Calculated properties

Ta4W2CN5 in Pm by PBE → average distance from W to its 3 nearest neighbors 2.082 Å
TaW2NbC3 in Cm by PBEsol → average distance from W to its 3 nearest neighbors 2.138 Å